- monoclinic FeSeO3F (P21/c, #14): r²SCAN+U specific heat at constant volume at 298 K 0.570 J/(g K)
- trigonal potassium hexafluororhodate(IV) (K2RhF6) (P-3m1, #164): DFT (r2SCAN) specific heat at constant volume at 298 K 0.660 J/(g K)
- CuInSiTe4 (I-4): r²SCAN+rVV10 specific heat at constant volume at 298 K 0.231 J/(g K)
- monoclinic GdVP2O8 (C2, #5): r²SCAN+U specific heat at constant volume at 298 K 0.492 J/(g K)
- tetragonal MgCu2SiS4 (I-42m, #121): DFT (r2SCAN) specific heat at constant volume at 298 K 0.563 J/(g K)
- triclinic Sn2CaO5 (P-1, #2): DFT (r2SCAN) specific heat at constant volume at 298 K 0.429 J/(g K)
- rhombohedral SnIn2CoO6 (R3, #146): r²SCAN+U specific heat at constant volume at 298 K 0.389 J/(g K)
- monoclinic Zn7MgO8 (Cm, #8): DFT (r2SCAN) specific heat at constant volume at 298 K 0.517 J/(g K)